First-principles data

Q: What does PBEsol give for Ta2P [I4/mcm]?
A: The volume per atom is 15.2 Å^3/atom.

Q: What does PBEsol give for orthorhombic Ti$_6$Co$_5$Ir [No. 71] (under uniaxial strain of +1% in the [010] direction)?
A: The DOS within ~0.4 eV of E$_F$ is 1.074 states/eV per atom, the degree of spin polarisation around E$_F$ is 16.36 %, the maximum local spin moment is 0.967 μB, the elastic strain energy is 0.665 meV/atom and the uniaxial stress (+ tensile, − compressive) is 1.458 GPa.

Q: What does TASK give for SrMgO4 [C2] (+0.5% biaxial strain in the (100) plane)?
A: The absorption edge at α = 10 μm⁻¹ is 5.079 eV, the R(589 nm) is 6.258 %, the index of refraction at 589 nm is 1.667, the imaginary refractive index (589 nm) is 0.000, the index of refraction at 193 nm is 1.646 and the imaginary refractive index (193 nm) is 0.121.

Q: What does r²SCAN give for hexagonal NbB$_2$ (strained +6.75% in shear between [1$\bar{1}$00] and [11$\bar{2}$0])?
A: The DOS within ~0.2 eV of E$_F$ is 0.331 states/eV per atom, the avg. Fermi velocity v$_F$ is 8.341 10⁵ m/s, the elastic strain energy is 32.57 meV/atom and the shear component of the stress tensor is 16.65 GPa.

Q: What does HSE06 give for R-Nb$_2$O$_5$ [No. 12] (-1.5% (100) biaxial strain)?
A: The unit-cell edge length a is 12.99 Å, the unit cell dimension b is 3.760 Å, the lattice parameter c is 3.918 Å, the crystal density is 4.614 g/cm³, the average nearest-neighbour interatomic distance is 1.842 Å and the shortest O–neighbor distance in the first coordination shell is 1.766 Å.
In experiments on unstrained Nb2O5 (phase not stated), the density is 4.47 g/cm³.

Q: What does TM give for tetragonal CoNi$_2$Ga [No. 123] (-3% (001) biaxial strain)?
A: The volume per atom is 10.9 Å^3/atom.

Q: What does HSE06+D3(BJ) give for monoclinic C$_2$F$_6$Se [No. 11]?
A: The calculated E$_{gap}$ is 4.07 eV.

Q: What does PBEsol give for tetragonal Zn$_2$ScPN$_4$ [No. 82]?
A: The static k value is 11.5.